First-principles data

Task: estimate the DFT (r2SCAN) result for Ba substituting for Rb in RbK4CuO2Se [P4/mmm] (1 in 4).
Answer: lattice constant a 5.289 Å, lattice constant c 8.981 Å, mean distance from the doped site to its 2 nearest neighbours 2.548 Å and change in volume per atom -0.354 %

Task: estimate the DFT (r2SCAN) result for a copper-for-zinc substitution (Cu_Zn) in Ti3Zn2O [P4132, No. 213] (1 in 8).
Answer: lattice constant a 6.786 Å, mean distance from the doped site to its 12 nearest neighbours 2.740 Å and change in volume per atom -0.594 %

Q: What does hybrid DFT (HSE06) give for ScInCrF6 [C2, No. 5]?
A: The lattice constant a is 5.847 Å, the lattice constant b is 9.512 Å and the lattice constant c is 5.976 Å.

Q: What does DFT (r2SCAN) give for Pd substituting for Co in TaCoAl5 [P4/mmm] (1 in 4)?
A: The lattice constant a is 4.080 Å, the lattice constant c is 6.497 Å, the mean distance from the doped site to its 8 nearest neighbours is 2.501 Å and the change in volume per atom is 2.026 %.

Q: What does DFT (r2SCAN) give for KNaMg2P2 [P4mm]?
A: The lattice constant a is 4.382 Å and the lattice constant c is 7.283 Å.

Q: What does DFT (r2SCAN) give for an arsenic-for-silicon substitution (As_Si) (9-fold site) in MgRh6Si4 [P-6m2, No. 187] (1 in 12)?
A: The lattice constant a is 7.016 Å, the lattice constant c is 3.644 Å, the mean distance from the doped site to its 9 nearest neighbours is 2.510 Å and the change in volume per atom is 0.703 %.

Q: What does DFT (r2SCAN) give for a strontium-for-calcium substitution (Sr_Ca) in scheelite-type calcium tungstate (25% Sr)?
A: The lattice constant a is 5.308 Å, the lattice constant c is 11.49 Å, the mean distance from the doped site to its 8 nearest neighbours is 2.542 Å and the change in volume per atom is 3.092 %.

Q: What does DFT (r2SCAN) give for Ti3PdAl2 [Cmmm, No. 65]?
A: The lattice constant a is 3.819 Å, the lattice constant b is 11.83 Å and the lattice constant c is 4.173 Å.

Task: estimate the DFT (r2SCAN) result for a carbon-for-sulfur substitution (C_S) (3-fold site) in KMo6S8 [R-3, No. 148] (1 in 16).
Answer: lattice constant a 9.459 Å, lattice constant c 11.48 Å, mean distance from the doped site to its 3 nearest neighbours 1.955 Å and change in volume per atom 0.514 %

Task: estimate the DFT (r2SCAN) result for VCo3Si5 [I-4m2].
Answer: lattice constant a 3.762 Å and lattice constant c 16.22 Å

Task: estimate the hybrid DFT (HSE06) result for Al2B3N5 [Imm2, No. 44].
Answer: lattice constant a 2.746 Å, lattice constant b 13.67 Å and lattice constant c 3.992 Å

Q: What does r2SCAN+rVV10 give for a niobium-for-tungsten substitution (Nb_W) (next to 3 Se and 3 Te) in TaW3Se6Te2 [P-6m2, No. 187] (1 in 9)?
A: The lattice constant a is 3.409 Å, the lattice constant c is 26.64 Å, the mean distance from the doped site to its 6 nearest neighbours is 2.665 Å and the change in volume per atom is 0.465 %.

Q: What does DFT (r2SCAN) give for a tin-for-silicon substitution (Sn_Si) in A15 trichromium silicide (1 in 8)?
A: The lattice constant a is 4.510 Å, the mean distance from the doped site to its 12 nearest neighbours is 2.617 Å and the change in volume per atom is 2.555 %.

Task: estimate the DFT (r2SCAN) result for a gold-for-mercury substitution (Au_Hg) (site 2 of 4) in Hg7ZnTe8 [Amm2, No. 38] (1 in 14).
Answer: lattice constant a 4.554 Å, lattice constant b 18.34 Å, lattice constant c 13.07 Å, mean distance from the doped site to its 4 nearest neighbours 2.721 Å and change in volume per atom -1.228 %

Q: What does hybrid DFT (HSE06) give for a gallium-for-cadmium substitution (Ga_Cd) (site 2 of 3) in Cd3PI3 [Pm, No. 6] (1 in 12)?
A: The lattice constant a is 7.363 Å, the lattice constant b is 4.496 Å, the lattice constant c is 7.856 Å, the mean distance from the doped site to its nearest neighbour is 2.424 Å and the change in volume per atom is -0.449 %.

Task: estimate the DFT (r2SCAN) result for CaZrP2O8 [C2/m, No. 12].
Answer: lattice constant a 8.199 Å, lattice constant b 5.350 Å, lattice constant c 7.200 Å, density 3.378 g/cm³, mean distance to the nearest neighbour 1.638 Å and β of the conventional cell 90.39 °

Task: estimate the DFT (r2SCAN) result for SrPtZn [P63/mmc].
Answer: lattice constant a 4.357 Å and lattice constant c 8.615 Å

Task: estimate the DFT (r2SCAN) result for Cd7SSe2Te4 [Cm, No. 8].
Answer: lattice constant a 32.09 Å, lattice constant b 4.486 Å and lattice constant c 6.304 Å

Q: What does DFT (r2SCAN) give for a selenium-for-phosphorus substitution (Se_P) (site 2 of 2) in InAl3PAs3 [Pm, No. 6] (1 in 4)?
A: The lattice constant a is 8.131 Å, the lattice constant b is 4.060 Å, the lattice constant c is 11.51 Å, the mean distance from the doped site to its 4 nearest neighbours is 2.635 Å and the change in volume per atom is 0.884 %.

Task: estimate the DFT (r2SCAN) result for Cu10In5B5As2S18 [P1, No. 1] (middle pair).
Answer: lattice constant a 9.643 Å, lattice constant b 9.797 Å, lattice constant c 9.828 Å and shortest distance between the two As atoms 3.655 Å

Task: estimate the DFT (r2SCAN) result for Sn substituting for Ge in GeSe2 [I-42d] (1 in 10).
Answer: lattice constant a 5.976 Å, lattice constant c 9.627 Å, mean distance from the doped site to its 4 nearest neighbours 2.546 Å and change in volume per atom 1.587 %

Task: estimate the DFT (r2SCAN) result for Zn substituting for Cd in BeCd3Te4 [P-43m] (1 in 12).
Answer: lattice constant a 6.302 Å, mean distance from the doped site to its 4 nearest neighbours 2.672 Å and change in volume per atom -1.294 %

Task: estimate the hybrid DFT (HSE06) result for Cs2PdSb2 [Cmcm, No. 63].
Answer: lattice constant a 7.756 Å, lattice constant b 15.18 Å, lattice constant c 6.872 Å, density 5.056 g/cm³, mean distance to the nearest neighbour 3.084 Å and shortest distance between two atoms 2.670 Å

Q: What does DFT (r2SCAN) give for BaLaTi2O5 [P4/mmm, No. 123]?
A: The lattice constant a is 3.979 Å and the lattice constant c is 7.677 Å.

Q: What does DFT (r2SCAN) give for Sn substituting for P (site 2 of 6) in GaB2P3 [Cm] (1 in 12)?
A: The lattice constant a is 17.88 Å, the lattice constant b is 3.420 Å, the lattice constant c is 5.795 Å, the mean distance from the doped site to its 4 nearest neighbours is 2.296 Å and the change in volume per atom is 2.811 %.

Q: What does DFT (r2SCAN) give for a hafnium-for-tantalum substitution (Hf_Ta) in MgTaRu2 [Fm-3m, No. 225] (12.5% Hf)?
A: The lattice constant a is 6.235 Å, the mean distance from the doped site to its 8 nearest neighbours is 2.736 Å and the change in volume per atom is 0.527 %.

Q: What does DFT (r2SCAN) give for Y3CuAl3 [P-1, No. 2]?
A: The lattice constant a is 4.408 Å, the lattice constant b is 5.816 Å and the lattice constant c is 13.64 Å.

Q: What does DFT (r2SCAN) give for a cobalt-for-nickel substitution (Co_Ni) in wolframite-type nickel molybdate [P2/c, No. 13] (1 in 4) (remark: not the ground state)?
A: The lattice constant a is 4.581 Å, the lattice constant b is 5.670 Å, the lattice constant c is 4.866 Å, the mean distance from the doped site to its 6 nearest neighbours is 2.052 Å and the change in volume per atom is 0.426 %.

Q: What does DFT (r2SCAN) give for La4Ga3Tl [Pmm2, No. 25]?
A: The lattice constant a is 4.354 Å, the lattice constant b is 4.682 Å, the lattice constant c is 11.55 Å, the density is 6.833 g/cm³, the mean distance to the nearest neighbour is 3.012 Å and the mean distance from Tl to its 2 nearest neighbours is 2.827 Å.

Q: What does DFT (PBEsol) give for a silicon-for-gallium substitution (Si_Ga) (10-fold site) in La3Ga3Al8 [Immm, No. 71] (1 in 9)?
A: The lattice constant a is 4.439 Å, the lattice constant b is 10.10 Å, the lattice constant c is 12.77 Å, the mean distance from the doped site to its 10 nearest neighbours is 2.940 Å and the change in volume per atom is -0.324 %.

Q: What does DFT (PBEsol) give for RuCo4Ni2 [I4mm]?
A: The lattice constant a is 2.505 Å, the lattice constant c is 24.19 Å, the density is 9.941 g/cm³, the mean distance to the nearest neighbour is 2.449 Å and the shortest distance between two atoms is 2.437 Å.

Task: estimate the DFT (PBEsol) result for a zinc-for-copper substitution (Zn_Cu) in GdAuCu4 [F-43m, No. 216] (1 in 16).
Answer: lattice constant a 7.055 Å, mean distance from the doped site to its 6 nearest neighbours 2.508 Å and change in volume per atom 0.684 %